Simulation summary

Compound; Space group; Theory; E_f [eV per atom]; measured
HfBe; Cmcm, no. 63; GGA-PBE; -0.08; -
Ti2TaCo6Ge3; P-3m1, no. 164; r²SCAN; -0.42; -
ThTe2Se; P2_1/m, no. 11; HSEsol; -1.34; -
UO3; Cmmm; r²SCAN; -3.16; UO3 (γ): formation enthalpy = -1223.8 kJ/mol (298.15 K)
BaMgGe; P4/nmm, no. 129; r²SCAN+rVV10; -0.66; -
Ba9FeO10; P-3m1; r²SCAN+U; -2.66; -
Sr2Fe2O5; I4/mmm, no. 139; r²SCAN; -2.27; Sr2Fe2O5 (Ima2): formation enthalpy = -509.6 kcal/mol, or -2.455 eV/atom (298 K)
Na2Cu2RuO6; C2/m, no. 12; r²SCAN; -1.15; -
TlFe2CrO6; R3, no. 146; r²SCAN+U; -1.62; -
ScNi3Rh3B3; P6_3mc, no. 186; r²SCAN; -0.48; -
Cs2ZnCl2F2; I4/mmm, no. 139; r²SCAN+rVV10; -2.38; -
Na4O(N3)2; Cmce, no. 64; r²SCAN; -0.42; -